crystal; symmetry; method; result
BaSrAuGe₂Si; Fmmm; r2SCAN; "mean Bader charge on barium atoms 1.24 e; mean Bader charge on strontium atoms 1.44 e; mean Bader charge on gold atoms -1.14 e; mean Bader charge on germanium atoms -0.65 e; mean Bader charge on silicon atoms -0.24 e"
Hf₃AlN; Cmcm; r2SCAN; "5d orbital population per Hf atom (occupied states) 2.9; normalized first moment of the occupied Hf 5d projected density of states about E_F -2.31 eV; 3p orbital population per Al atom (occupied states) 2.4; normalized first moment of the occupied Al 3p projected density of states about E_F -2.43 eV; 2p orbital population per N atom (occupied states) 4.1; normalized first moment of the occupied N 2p projected density of states about E_F -5.32 eV"
Cs2NbSe2S; C2/m; r2SCAN with spin–orbit coupling; "spin-splitting energy ΔE (VB) 0.00 meV; valence-band spin-splitting coefficient α 0.00 eV Å; conduction band spin-splitting energy 0.00 meV; conduction-band spin-splitting coefficient α 0.00 eV Å"
YSc₂AuN; P4/mmm; r2SCAN; "abs. cross section per particle volume (small sphere in water, 400–700 nm) 18 μm²/μm³; abs. cross section per particle volume (small sphere in water, 700–1350 nm) 7.4 μm²/μm³"
CaLaGa₃S₇; P2₁; r2SCAN; electron effective mass 0.81 m₀
Sr₂PdGa₂; C2/m; r2SCAN; "interband part of Im ε(ω) at a photon energy of 3 eV 6.3; interband part of Im ε(ω) at a photon energy of 5 eV 3.4"
C₇H₁₆N₆O₃; P1̄; HSE06; "calculated smallest direct gap 4.03 eV; calculated SOC-corrected band gap 4.04 eV"
SrMo₆Te₈; R3̄; r2SCAN+rVV10; "mean Sr Bader volume 19.9 Å^3; mean Mo Bader volume 15.5 Å^3; mean Te Bader volume 33.8 Å^3"